Computed values

## amorphous SiO2 with 4.1 OH per nm², reaction O-H* + SiH(NMe2)3 → O-Si(NMe2)3* + H2 (SiH(NMe2)3 = tris(dimethylamino)silane), 1.45 nm² cell
HSE06-D3(BJ)//r²SCAN+rVV10 results
remark: r2SCAN+rVV10 missed its lab check on barriers; one patch of a glass that a learned potential made; the slab has a lower form
activation barrier (from the adsorbed state): 1.67 eV
transition-state energy (relative to the separated reactants): 0.34 eV

## H-covered Si(001)-2×1 with rebonded SB steps, reaction GeH4(g) + H* → GeH3* + H2(g) (exchange with a surface group; the molecule's Ge atom gives one of its own H atoms to the leaving group, and takes the surface's) at a surface Si atom that is rebonded to a step, A = 4.73 nm² per surface cell
RPBE//r²SCAN+rVV10 results
remark: not checked against measurements
activation barrier (from the adsorbed state): 1.99 eV
transition-state energy (relative to the separated reactants): 2.12 eV
reverse barrier (from the adsorbed products): 2.23 eV
overall barrier (largest rise from any state to a later one, desorption included): 2.12 eV